DFT results

r²SCAN predicts that the neutral Ti vacancy (VTi) (13-fold site) in Al$_{2}$NiTi$_{6}$ in P$\bar{6}$2m (27-atom cell) has an average displacement of first-nearest-neighbor atoms away from the defect site of -0.005 Å and a maximum host-atom displacement Δr$_{max}$ of 0.167 Å.

HSE03 predicts that AlFe$_{2}$LaO$_{6}$(100) in Imm2 (8.4 Å film) has an ionisation energy of 6.6 eV.